DFT results

niobium nitride (space group Fm-3m), in compression along [100], other stresses relaxed by r2SCAN (remark: in r2SCAN the structure is unstable, or nearly so, even before it's strained) => Nb-N bond length (most elongated or least shortened bond) under a compressive strain of 22% 2.425 Å, Nb-N bond length (most elongated or least shortened bond) under a compressive strain of 23% 2.457 Å, Nb-N bond length (most elongated or least shortened bond) under a compressive strain of 23.5% 2.474 Å, Nb-N bond length (most elongated or least shortened bond) under a compressive strain of 24% 2.504 Å, Nb-N bond length (most elongated or least shortened bond) under a compressive strain of 24.9% 2.549 Å, Nb-N bond length (most elongated or least shortened bond) under a compressive strain of 26% 2.602 Å